Simulation summary

We ran HSE06 on ZrMo4 (R-3m) and found that its calculated bandgap is 0.0 eV.
When CdHgS2 (P-4m2) (at 8 GPa) is calculated with r2SCAN+D4, the calculated bandgap is 0.8 eV.
We ran HSE06 on orthorhombic ordered In0.8Al0.2P0.2As0.8 (Imm2, orthorhombic) (+1% axial strain in the [100] direction) and found that its calculated bandgap is 0.9 eV.
When monoclinic BiGaO3 (Cm, monoclinic) (pressurized to 9 GPa) is calculated with HSE06, the calculated bandgap is 3.1 eV.